DFT results

Mn7FeB8 (space group Cm) by r²SCAN (remark: doubtful: it includes the strain energy of another functional's geometry) => energy of mixing from MnB and FeB in the Pnma structure -12.13 meV/atom